Calculated properties

hybrid DFT (HSE06) gives RbHgF3 (space group Pnma) a computed band gap of 2.61 eV.

DFT (r2SCAN) predicts that CsN$_{6}$Sc$_{3}$Zr$_{2}$ (space group P-3m1, no. 164) has a heat of formation of -1.79 eV/atom.

G0W0@HSE06 (with r2SCAN's spin-orbit coupling added) predicts that HgMgTe$_{2}$ (space group I-42d, no. 122) (start: HSE06) has a min. E$_{g}$^dir (G0W0+SOC, HSE06 start) of 1.82 eV and an E$_{g}$^dir − E$_{g}$ (HSE06+G0W0, with SOC) of 0.00 eV.

DFT (r2SCAN) predicts that Al$_{3}$C$_{3}$Y (space group P-31m, no. 162) has a volume per atom of 13.3 Å^3/atom.

BEEF-vdW gives AlBe$_{3}$N$_{3}$ (space group P6$_{3}$/mmc, no. 194) (compare: mixture) a DFT formation energy E$_{form}$ (BEEF-vdW) of -1.029 eV/atom, a BEEF-vdW ensemble standard deviation of the formation energy of 0.280 eV/atom, a spread in the energy relative to the mixture of competing phases of 32 meV per atom and a proportion of ensemble members predicting it to be more stable than the competing-phase mixture of 0.00 %.

DFT (r2SCAN) predicts that Al$_{5}$Li$_{4}$Mg$_{4}$NaTe$_{20}$Zn$_{6}$ (space group I-4, no. 82) has an elastic shear modulus of 16 GPa and a Young's modulus of 43 GPa.

G0W0@r2SCAN gives Ba$_{3}$Na$_{2}$O$_{4}$ (space group R-3m, no. 166) a computed G₀W₀ quasiparticle band gap of 4.43 eV.

DFT (r2SCAN) predicts that BeIn$_{2}$O$_{4}$ (space group Pnma, no. 62) has a computed band gap of 2.36 eV.

DFT (r2SCAN) gives a neutral gallium-site vacancy in Br$_{3}$GaZn (space group P2$_{1}$/c, no. 14) a vacancy-induced Δμ$_{tot}$ of 1 μ_B.

r2SCAN+rVV10 gives VF4 (space group P21/c) a density of 3.50 g cm⁻³, an E$_{compound}$ − E$_{competing}$ phases of -37 meV per atom and a cohesive energy of the solid of 4.83 eV/atom. When it is measured, the density is 3.15 g/cm³ (293 K, pyknometry) and the cohesive energy is 4.63 eV per atom (heats of formation).

DFT (r2SCAN) gives C$_{2}$ScW (10-14) (space group R-3m, no. 166) (slab: large) a r²SCAN adsorption energy of H of -0.52 eV.

r2SCANh gives O$_{48}$PbSn$_{16}$Zn$_{15}$ (space group R3, no. 146) a computed band gap of 1.65 eV.